First-principles data

* 1T-SnSe2 (P-3m1), sheet, 2 layers: LDA ionization energy 6.1 eV
* CrCl3, sheet: PBE+rVV10L+U ionization energy 7.4 eV